Simulation summary

1. Sr2Ca3Si7 in P-62m: r2SCAN meta-GGA occupation n_3p per Si atom 3.4, DOS-weighted average of E − EF over occupied Si 3p states -3.13 eV
2. CeFe₂Si₂ in I4/mmm: r2SCAN meta-GGA ΔHf -0.51 eV per atom
3. MnSnTe₄ in P2/m: r2SCAN+rVV10 total magnetic moment per atom 0.50 Bohr magnetons per atom
4. Pd4Ag2Au3 in C2/m: r2SCAN meta-GGA bare Drude plasma energy 5.68 eV, minimum unscreened plasma energy over polarizations 5.32 eV, negative of the ratio of the real to the imaginary part of the permittivity at 633 nm 0.40, total solar absorptance of an opaque surface 36 %, T_lum (film thickness 10 nm) 28 %, width of the hyperbolic frequency range 0.00 eV